Simulation summary

With r2SCAN+U, we obtain for Mn2CrO5 in No. 13 a shear modulus of 97.9 GPa, a Young's modulus (Y) of 252 GPa, a lateral contraction ratio ν of 0.29, a density of 5.02 g/cc, a bulk modulus of 196 GPa and a universal elastic anisotropy (AU) of 0.24.